compound  case  functional  remark  result
the aqueous cleavage of the Ge-Ge bond of Ge(GeH3)(OH)2-GeH3 (a cluster model of germanium) by water (helped by HF)  3 further explicit waters, etchant at 1 mol/L, direct path with no adduct  r²SCAN-D4/SMD//B3LYP-D4  this method missed its lab check  ΔG of the reactant complex vs. separated reactants (25 °C) 9.1 kJ/mol; Gibbs energy of the first transition state relative to the separated reactants (Ge-O forms, Ge-Ge breaks and 3 H transfers, 25 °C) 129.9 kJ/mol; Gibbs energy with respect to the infinitely separated reactants of the intermediate with the bond cleaved and a new group attached to the centre at 25 °C 122.6 kJ/mol; Gibbs free energy change from the isolated reactants to the second transition state (involving 2 H transfers) at 25 °C 125.9 kJ/mol; Gibbs free energy of the product complex relative to the separated reactants at 25 °C 7.0 kJ/mol
cleavage of the Ge–Ge bond in GeH(GeH3)F-GeH3 (Ge cluster model) by F⁻ in aqueous solution  3 additional explicit water molecules, 1 M etchant, associative mechanism  ωB97M-V/C-PCM//B3LYP-D4  this method missed its lab check  ΔG of the reactant complex vs. separated reactants (25 °C) 47.4 kJ/mol; Gibbs free energy of the first intermediate (adduct) relative to the separated reactants at 25 °C 13.1 kJ/mol; Gibbs energy ΔG of transition state 3 (hydrogen transfer step) with respect to infinitely separated reactants at 25 °C 110.4 kJ/mol; Gibbs free energy of the product complex relative to the separated reactants at 25 °C 5.3 kJ/mol
aqueous cleavage of the Si-H bond of Si(SiH3)3-H (a cluster model of silicon) by HF2⁻ with NH4⁺  3 additional explicit water molecules, 1 M preassociated etchant, associative pathway  PBE0-D3(BJ)/SMD//B3LYP-D4  this method missed its lab check  ΔG of the reactant complex vs. separated reactants (25 °C) 28.2 kJ/mol; first transition-state free energy referenced to the reactants at infinite separation (silicon–fluorine bond formation, 25 °C) 86.6 kJ/mol; G_rel of the intermediate (adduct, 25 °C, separated reactants as reference) 72.9 kJ/mol; G(TS2) − G(separated reactants) for the Si–H bond-breaking and H-transfer step at 25 °C 87.2 kJ/mol; Gibbs free energy of the product complex relative to the separated reactants at 25 °C -10.5 kJ/mol
reaction of NH3 with the Si native oxide cluster model Si(OSiH3)3-H in water, breaking the Si–H bond  3 additional explicit water molecules, 1 M etchant, associative mechanism  ωB97M-V/SMD//B3LYP-D4  this method missed its lab check  ΔG of the reactant complex vs. separated reactants (25 °C) 38.5 kJ/mol; Gibbs energy of the first transition state relative to the separated reactants (Si-N forms and Si-O forms, 25 °C) 83.3 kJ/mol; G_rel of the intermediate (adduct, 25 °C, separated reactants as reference) 70.2 kJ/mol; Gibbs energy ΔG of the second TS (silicon–hydrogen bond cleavage and 3 hydrogen transfers) relative to the separate reactants at 25 °C 133.0 kJ/mol; Gibbs free energy of the product complex relative to the separated reactants at 25 °C -37.4 kJ/mol
HF-induced splitting of ZrF3-OZr(OH)3 (ZrO2 model cluster) at its Zr–O bond under aqueous conditions  3 extra explicit H2O, [etchant] = 1 M, incoming ligand coordinates to the metal first  ωB97M-V/SMD//B3LYP-D4  this method missed its lab check; includes the metal's uptake of water; the metal may hold too few waters; forms with a further bridge, which can be much lower, were left out  ΔG of the reactant complex vs. separated reactants (25 °C) -91.5 kJ/mol; Gibbs free energy of the first transition state (Zr-F bond formation and H transfer) relative to the separated reactants at 25 °C -64.0 kJ/mol; relative free energy of the pre-cleavage intermediate carrying a new non-aqua ligand on the metal (25 °C, sum of isolated reactants set to zero) -150.7 kJ/mol; ΔG‡(TS2) with respect to the separated reactants for Zr–O bond scission at 25 °C -93.7 kJ/mol; Gibbs free energy of the product complex relative to the separated reactants at 25 °C -101.8 kJ/mol
aqueous cleavage of the Al-O bond of Al(OH)2(H2O)-OSi(OH)3 (a cluster model of a silicate of Al) by oxalic acid  3 extra explicit H2O, [etchant] = 1 M, incoming ligand coordinates to the metal first  LC-ωPBE-D3(BJ)/SMD//B3LYP-D4  this method missed its lab check; includes the metal's uptake of water; the metal may hold too few waters; forms with a further bridge, which can be much lower, were left out  ΔG of the reactant complex vs. separated reactants (25 °C) -13.0 kJ/mol; first transition-state free energy referenced to the reactants at infinite separation (aluminum–oxygen bond formation, 25 °C) 9.4 kJ/mol; relative Gibbs energy of intermediate 1 (bond intact, new group other than H2O on the metal center, 25 °C, separated reactants = 0) -46.2 kJ/mol; free energy of the second transition state (formation of the Al–O bond) relative to the isolated reactants at 25 °C -20.3 kJ/mol; ΔG(IM2) relative to isolated reactants (bond unbroken, new metal-bound group other than H₂O, T = 25 °C) -92.7 kJ/mol; Gibbs energy ΔG of transition state 3 (hydrogen transfer step) with respect to infinitely separated reactants at 25 °C -51.9 kJ/mol
aqueous SiHF2-H + H2O reaction (Si-H cleavage)  in neat water with 3 additional explicit waters, associative route  LC-ωPBE-D3(BJ)/SMD//B3LYP-D4  this method missed its lab check  ΔG of the reactant complex vs. separated reactants (25 °C) 25.2 kJ/mol; Gibbs free energy of the first transition state (Si-O bond formation and H transfer) relative to the separated reactants at 25 °C 50.2 kJ/mol; G(TS2) − G(separated reactants) for the Si–H bond-breaking and H-transfer step at 25 °C 65.7 kJ/mol; Gibbs free energy of the product complex relative to the separated reactants at 25 °C -78.5 kJ/mol
aqueous cleavage of the Hf-O bond of HfF3-OSi(OH)3 (a cluster model of a silicate of Hf) by water  model with 3 extra explicit waters, bond hydrolysis in pure water  ωB97M-V/SMD//B3LYP-D4  this method missed its lab check; includes the metal's uptake of water; the metal may hold too few waters; forms with a further bridge, which can be much lower, were left out  ΔG of the reactant complex vs. separated reactants (25 °C) -91.3 kJ/mol; Gibbs free energy of the product complex relative to the separated reactants at 25 °C -65.1 kJ/mol